Computed values

trigonal SrMnTeO<sub>6</sub> (P312) was studied in DFT (r2SCAN), where its modulus of rigidity equals 54 GPa and its modulus of elasticity in tension equals 138 GPa.